Computed values

DD-PBE0 on HSE06 geometries predicts that interstitial Ir in alpha-quartz SiO2 (P3221) (charge +2, spin 1/2, about C1 symmetry, nucleus: O with 2 Si at 1.68 to 1.70 Å and 1 Ir at 2.19 Å, 2.19 Å from the atom with the most spin) has an isotropic hyperfine parameter a for ¹⁷O of -2.20 MHz, an electron–nuclear dipolar coupling constant T for ¹⁷O (A∥ = A_iso + 2T) of -0.74 MHz, a nuclear quadrupole coupling constant of ¹⁷O of 6.44 MHz and a spin density integrated over the atom's Voronoi cell of 0.002 electrons. HSE06 hybrid DFT predicts that the (Ga_Mg–Ti_Mg) defect complex in magnesia (charge 0, spin 1/2, about C2v symmetry, nucleus: O with 1 Ga at 2.08 Å and 5 Mg at 2.12 to 2.15 Å, 4.35 Å from the atom with the most spin, mean of 2 alike) (remark: this charge is never the stable one) has an isotropic hyperfine parameter a for ¹⁷O of 17.1 MHz, an electron–nuclear dipolar coupling constant T for ¹⁷O (A∥ = A_iso + 2T) of 1.82 MHz, a nuclear quadrupole coupling constant of ¹⁷O of -1.91 MHz, an asymmetry of the EFG tensor of 0.02, a spin density integrated over the atom's Voronoi cell of -0.013 electrons and a local s-channel spin population (PAW-sphere projection) of -0.002 electrons. r2SCAN on HSE06 geometries predicts that the (Al_Zr–V_O) defect complex in monoclinic zirconium oxide (P2₁/c, #14) (charge 0, spin 1/2, on the O site with 3 Zr at a mean 2.09 Å, about C1 symmetry, nucleus: O with 3 Zr at 2.05 to 2.15 Å, 4.55 Å from the atom with the most spin) (remark: in a test radical the isotropic part was over 25% off the all-electron value) has an isotropic hyperfine parameter a for ¹⁷O of -8.50 MHz and an electron–nuclear dipolar coupling constant T for ¹⁷O (A∥ = A_iso + 2T) of -3.72 MHz. HSE06 hybrid DFT gives the (In_Hf–N_O) defect complex in monoclinic hafnium dioxide (P2₁/c, #14) (charge +3, spin 1/2, on the O site with 3 Hf at a mean 2.08 Å, about C1 symmetry, nucleus: O with 1 N at 1.34 Å, 2 Hf at 2.23 to 2.50 Å and 1 In at 2.25 Å, 1.34 Å from the atom with the most spin) an isotropic hyperfine parameter a for ¹⁷O of -20.5 MHz, an electron–nuclear dipolar coupling constant T for ¹⁷O (A∥ = A_iso + 2T) of -31.7 MHz, a nuclear quadrupole coupling constant of ¹⁷O of -11.4 MHz, an asymmetry of the EFG tensor of 0.22, a spin density integrated over the atom's Voronoi cell of 0.168 electrons and a local s-channel spin population (PAW-sphere projection) of 0.003 electrons. HSE06 hybrid DFT gives the point defect Tc_Al in alpha-aluminium oxide (charge +3, spin 1/2, about C1 symmetry, nucleus: O with 3 Al at 1.91 to 2.12 Å and 1 Tc at 1.95 Å, 1.95 Å from the atom with the most spin) an isotropic hyperfine parameter a for ¹⁷O of 1.00 MHz, an electron–nuclear dipolar coupling constant T for ¹⁷O (A∥ = A_iso + 2T) of -5.18 MHz, a nuclear quadrupole coupling constant of ¹⁷O of -2.93 MHz, an asymmetry of the EFG tensor of 0.86, a spin density integrated over the atom's Voronoi cell of 0.024 electrons and a p-orbital spin population in the atom's PAW sphere of 0.010 electrons. r2SCAN on HSE06 geometries predicts that the (Ag_Zn–Hᵢ) defect complex in zinc(II) oxide (charge +1, spin 1/2, about Cs symmetry, nucleus: O with 4 Zn at 1.99 to 2.00 Å, 2.99 Å from the atom with the most spin) (remark: sensitive to the k-mesh; in a test radical the isotropic part was over 25% off the all-electron value) has an isotropic hyperfine parameter a for ¹⁷O of -4.34 MHz and an electron–nuclear dipolar coupling constant T for ¹⁷O (A∥ = A_iso + 2T) of -1.60 MHz. DD-PBE0 on HSE06 geometries predicts that the (Y_Ge–V_O) defect complex in α-quartz germanium oxide (charge 0, spin 1/2, about C1 symmetry, nucleus: O with 2 Ge at 1.77 to 1.78 Å and 1 Y at 2.90 Å, 1.78 Å from the atom with the most spin) (remark: this charge is never the stable one) has an isotropic hyperfine parameter a for ¹⁷O of -44.4 MHz, an electron–nuclear dipolar coupling constant T for ¹⁷O (A∥ = A_iso + 2T) of -17.2 MHz, a nuclear quadrupole coupling constant of ¹⁷O of -6.35 MHz and a spin density integrated over the atom's Voronoi cell of 0.095 electrons. HSE06 hybrid DFT gives Li on Ga's site next to Zr on Ga's site in β-Ga2O3 (C2/m) (charge 0, spin 1/2, on the Ga site with 4 O at a mean 1.84 Å and the Ga site with 6 O at a mean 2.00 Å, about C1 symmetry, nucleus: O with 3 Ga at 1.85 to 2.00 Å, 2.49 Å from the atom with the most spin) an isotropic hyperfine parameter a for ¹⁷O of -34.5 MHz, an electron–nuclear dipolar coupling constant T for ¹⁷O (A∥ = A_iso + 2T) of -23.6 MHz, a nuclear quadrupole coupling constant of ¹⁷O of 3.36 MHz, an asymmetry of the EFG tensor of 0.11, a spin density integrated over the atom's Voronoi cell of 0.133 electrons and a local s-channel spin population (PAW-sphere projection) of 0.005 electrons. r2SCAN on HSE06 geometries predicts that the (Hf_Y–V_O) defect complex in cubic yttrium(III) oxide (Ia-3, #206) (charge 0, spin 1/2, on the Y site with 6 O at a mean 2.28 Å, about C1 symmetry, nucleus: O with 4 Y at 2.23 to 2.31 Å, 2.31 Å from the atom with the most spin) (remark: in a test radical the isotropic part was over 25% off the all-electron value) has an isotropic hyperfine parameter a for ¹⁷O of -14.2 MHz and an electron–nuclear dipolar coupling constant T for ¹⁷O (A∥ = A_iso + 2T) of -3.42 MHz. HSE06 hybrid DFT predicts that the (Al_Zr–N_O) defect complex in ordered Hf₀.₅Zr₀.₅O₂ (Pc, #7) (polar orthorhombic phase, Hf and Zr in alternate (001) planes, charge +1, spin 1/2, on the O site with 1 Hf and 2 Zr at a mean 2.11 Å, about C1 symmetry, nucleus: O with 2 Hf at 2.03 to 2.13 Å and 1 Zr at 2.11 Å, 2.61 Å from the atom with the most spin) has an isotropic hyperfine parameter a for ¹⁷O of -8.32 MHz, an electron–nuclear dipolar coupling constant T for ¹⁷O (A∥ = A_iso + 2T) of -4.79 MHz, a nuclear quadrupole coupling constant of ¹⁷O of 1.70 MHz, an asymmetry of the EFG tensor of 0.20, a spin density integrated over the atom's Voronoi cell of 0.027 electrons and a local s-channel spin population (PAW-sphere projection) of 0.001 electrons. DD-PBE0 on HSE06 geometries gives the (Hᵢ–Hᵢ) defect complex in zirconium orthosilicate (I4₁/amd, #141) (charge +1, spin 1/2, about C1 symmetry, nucleus: O with 1 H at 0.99 Å, 1 Si at 1.69 Å and 2 Zr at 2.30 to 2.59 Å, 2.3 Å from the atom with the most spin) (remark: this charge is never the stable one) an isotropic hyperfine parameter a for ¹⁷O of 6.21 MHz, an electron–nuclear dipolar coupling constant T for ¹⁷O (A∥ = A_iso + 2T) of -1.06 MHz, a nuclear quadrupole coupling constant of ¹⁷O of -5.75 MHz and a spin density integrated over the atom's Voronoi cell of 0.031 electrons. HSE06 hybrid DFT gives Mn on Hf's site in HfSiO4 (I41/amd) (charge +2, spin 5/2, about Cs symmetry, nucleus: O with 1 Si at 1.63 Å and 2 Hf at 2.14 to 2.24 Å, 5.12 Å from the atom with the most spin, mean of 2 alike) an isotropic hyperfine parameter a for ¹⁷O of -2.00 MHz, an electron–nuclear dipolar coupling constant T for ¹⁷O (A∥ = A_iso + 2T) of -1.89 MHz, a nuclear quadrupole coupling constant of ¹⁷O of -2.48 MHz, an asymmetry of the EFG tensor of 0.81, a spin density integrated over the atom's Voronoi cell of 0.051 electrons and a local s-channel spin population (PAW-sphere projection) of 0.002 electrons. PBEsol on HSE06 geometries gives the point defect Pt_Ti in tetragonal strontium titanium oxide (charge -1, spin 1/2, about C1 symmetry, nucleus: O with 1 Ti at 1.81 Å, 1 Pt at 2.17 Å and 3 Sr at 2.53 to 2.91 Å, 2.17 Å from the atom with the most spin) (remark: some of the distortion may be the host's own) an isotropic hyperfine parameter a for ¹⁷O of -111 MHz, an electron–nuclear dipolar coupling constant T for ¹⁷O (A∥ = A_iso + 2T) of -16.3 MHz, a nuclear quadrupole coupling constant of ¹⁷O of -3.70 MHz and a spin density integrated over the atom's Voronoi cell of 0.114 electrons. PBEsol on HSE06 geometries gives Hf on La's site next to a vacancy of La in hexagonal La2O3 (P-3m1) (charge +1, spin 1/2, about C1 symmetry, nucleus: O with 4 La at 2.41 to 2.68 Å, 3.61 Å from the atom with the most spin) (remark: a lower, rearranged state exists) an isotropic hyperfine parameter a for ¹⁷O of -3.06 MHz, an electron–nuclear dipolar coupling constant T for ¹⁷O (A∥ = A_iso + 2T) of -5.49 MHz, a nuclear quadrupole coupling constant of ¹⁷O of -1.58 MHz and a spin density integrated over the atom's Voronoi cell of 0.035 electrons.